First-principles data

According to r²SCAN, hexagonal Ca3RhN3 in No. 176 has a bulk modulus of 90 GPa.